We ran r2SCAN meta-GGA on the (041) surface of LaIr2InN (Cmcm) and found that its surface energy is 1.1 J/m2.

When the (0001) surface of RbPt3In5Ga (P3m1) is calculated with r²SCAN+rVV10, the surface energy is 0.5 J/m2.

When a (13-2)-oriented surface of triclinic Tl5Cu4Sc10S20 (thallium copper scandium sulfide) (P-1, #2) is calculated with r²SCAN+rVV10, the surface energy is 0.6 J/m2.

When the (101) surface of Ti3Ru6AlSi2 (C2/m) is calculated with r2SCAN meta-GGA, the surface energy is 2.6 J/m2.

When rhombohedral AlBiO6SrTi(11-23) surface (R3, #146) is calculated with r2SCAN meta-GGA, the surface energy is 1.2 J/m2.

We ran r²SCAN+rVV10 on a (111)-oriented surface of orthorhombic Nb3S4 (niobium sulfide) (Pnnm, #58) and found that its surface energy is 1.5 J/m2.

When a (20-21)-oriented surface of hexagonal ThFe5 intermetallic (P6/mmm, #191) is calculated with r2SCAN meta-GGA, the surface energy is 2.0 J/m2.

We ran r2SCAN meta-GGA on a (100)-oriented surface of orthorhombic AuVO3 (gold vanadium oxide) (Pbcm, #57) and found that its surface energy is 0.1 J/m2.

We ran r2SCAN meta-GGA on rhombohedral AgC12Hf16S8(0001) surface (R-3m, #166) and found that its surface energy is 0.2 J/m2.

When a (321)-oriented surface of cubic Zn15SnS16 (zinc tin sulfide) (I-43m, #217) is calculated with r2SCAN meta-GGA (remark: perhaps lowered by a distortion), the surface energy is 0.5 J/m2.

When a (101)-oriented surface of orthorhombic ScWC (scandium tungsten carbide) (Imma, #74) is calculated with DFT (PBEsol), the surface energy is 2.6 J/m2.

We ran r2SCAN meta-GGA on a (011)-oriented surface of monoclinic Hg8Cd7PdO16 (mercury cadmium palladium oxide) (P21/c, #14) and found that its surface energy is 0.6 J/m2.